First-principles data

Formula	Space group	System	Method	Remark	VBM depth below vacuum [eV]
Fr2ScInCl6	Fm-3m	(110) surface, 15.4 Å film	MS0	-	6.16
BaVF6	R-3	(11-20) surface, 7.4 Å film	DFT (PBEsol)	-	5.60
NaLuO$_2$	R$\bar{3}$m, rhombohedral	(10$\bar{1}$0) slab, thickness t = 9.5 Å	r2SCAN+D3(BJ)	-	2.94
K2CuIrH6	P-3m1	(11-20) surface, 11.3 Å film	vdW-DF3-opt1	-	3.60
BaCaS2	P63/mmc	(11-20) surface, 6.2 Å film	r2SCAN+rVV10+SOC	-	3.94
Al$_5$NP$_3$As	Imm2, orthorhombic	(010) slab, thickness t = 7.5 Å	TASK	-	5.37
SrOs$_2$O$_6$	P$\bar{3}$1m, trigonal	(11$\bar{2}$0) slab, thickness t = 10.6 Å	vdW-DF	doubtful: the cells may differ in a second way, such as a distortion that only some of them made, so their differences needn't come from the stated change	4.58
La$_2$SnO$_5$	Pbam, orthorhombic	(010) slab, thickness t = 9.7 Å	DFT (r2SCAN)	-	4.47
InAl$_4$As$_3$Sb$_2$	C2, monoclinic	(100) slab, thickness t = 14.1 Å	hybrid DFT (HSE06)	-	5.33
Rb$_2$TiCl$_4$Br$_2$	I4/mmm, tetragonal	(100) slab, thickness t = 10.7 Å	DFT (r2SCAN)	-	7.01
SiGe$_2$N$_4$	P2$_1$/m, monoclinic	(010) slab, thickness t = 7.6 Å	DFT (PBEsol)	-	5.94
PtGeS	Pca2$_1$, orthorhombic	(100) slab, thickness t = 11.7 Å	N12-SX	-	4.98